Calculated properties

InP, Sn_In–Be_In complex, charge 0, Cs symmetry, local vibrational mode: the 5th highest of 6, in a phonon gap by r2SCAN meta-GGA -> squared amplitude of the normalised mass-weighted eigenvector on a P atom 2.26 Å from the defect Be, larger of 2 such values 0.29, kinetic energy fraction of the mode localized on the smaller contributor of the 2 P neighbors at 2.26 Å from the defect Be 0.25, fraction of the mode's kinetic energy localized on the defect's Be atom 0.12, fraction of the mode's kinetic energy on a P atom 2.28 Å from the defect's Be atom 0.05, fraction of the mode's kinetic energy on a P atom 2.32 Å from the defect's Be atom 0.04
wurtzite GaN (space group P63mc), P on N's site next to interstitial N, charge 0, Cs symmetry, local vibrational mode: the 3rd highest of 4, shared by the defect's N and P, in a phonon gap by r2SCAN meta-GGA -> fraction of the mode's kinetic energy localized on the defect's N atom 0.47, fraction of the mode's kinetic energy localized on the defect's P atom 0.12, squared amplitude of the normalised mass-weighted eigenvector on a Ga atom 1.90 Å from the defect N, larger of 2 such values 0.11, kinetic energy fraction of the mode localized on the smaller contributor of the 2 Ga neighbors at 1.90 Å from the defect N 0.11, fraction of the mode's kinetic energy on a Ga atom 2.16 Å from the defect's P atom 0.07, fraction of the mode's kinetic energy on a Ga atom 2.17 Å from the defect's P atom 0.02
wurtzite ZnO (space group P63mc), Mg on Zn's site next to Si on Zn's site, charge +2, Cs symmetry, local vibrational mode: the 9th highest of 9 found about its light atoms, in a phonon gap by r2SCAN meta-GGA (remark: further local modes may be missing) -> fraction of the mode's kinetic energy on an O atom 1.66 Å from the defect's Si (largest fraction among 3 such atoms) 0.27, fraction of the mode's kinetic energy localized on the defect's Mg atom 0.15, mode kinetic energy fraction on O at 1.67 Å from the defect's Si 0.15, mode kinetic energy fraction on O at 1.66 Å from the defect Si atom (2nd highest value among 3 such neighbors) 0.11, kinetic energy distribution (KED) fraction for the 3rd most contributing of 3 O atoms located 1.66 Å from the defect Si 0.04
GaAs, Si_Ga–Cu_Ga complex, charge -1, Cs symmetry, local vibrational mode: the 2nd highest of 3 by r2SCAN meta-GGA -> fraction of the mode's kinetic energy localized on the defect's Si atom 0.81, mode kinetic energy fraction on As at 2.40 Å from the defect's Si 0.08, mode kinetic energy fraction on As at 2.41 Å from the defect Si atom (higher value of 2 such neighbors) 0.04, proportion of the vibrational mode's kinetic energy carried by an As neighbour 2.41 Å away from the Si of the defect (lesser share of 2 such neighbours) 0.04, angle of the mode eigenvector to a ⟨100⟩ axis at the defect's silicon atom 18 degrees
AlAs, point defect O_As, charge -1, Cs symmetry, local vibrational mode: the 2nd highest of 8 by r2SCAN meta-GGA -> fraction of the mode's kinetic energy localized on the defect's O atom 0.36, mode kinetic energy fraction on Al at 1.85 Å from the defect O atom (higher value of 2 such neighbors) 0.28, proportion of the vibrational mode's kinetic energy carried by an Al neighbour 1.85 Å away from the O of the defect (lesser share of 2 such neighbours) 0.28, angle of the mode eigenvector to a ⟨100⟩ axis at the defect's oxygen atom 20 degrees
monoclinic HfO2, Si_Hf–La_Hf complex, charge -1, C1 symmetry, local vibrational mode: the 2nd highest of 3 by r2SCAN meta-GGA (remark: the structure may be metastable in r2SCAN) -> mode kinetic energy fraction on O at 1.66 Å from the defect's Si 0.44, fraction of the mode's kinetic energy localized on the defect's Si atom 0.25, mode kinetic energy fraction on O at 1.67 Å from the defect's Si 0.18
2H-WS2 (space group P6_3/mmc), H_i–Cl_S complex, 2H polytype, at the measured lattice, charge -1, Cs symmetry, local vibrational mode: the 5th highest of 5, mostly of atoms other than the defect's H, in a phonon gap by r2SCAN meta-GGA -> fraction of the mode's kinetic energy on a Cl atom 2.06 Å from the defect's H atom 0.81, fraction of the mode's kinetic energy on a W atom 1.80 Å from the defect's H atom 0.02, fraction of the mode's kinetic energy on a W atom 1.81 Å from the defect's H atom 0.02